## a single Ru adatom at a B step (with a triangular microfacet) of Ru(0001)
RPBE results
remark: the same calculation in r2SCAN+rVV10 missed its lab check on metal adatoms; functionals disagree on its spin
adsorption energy at the step's foot, from the free atom (negative if bound): -5.205 eV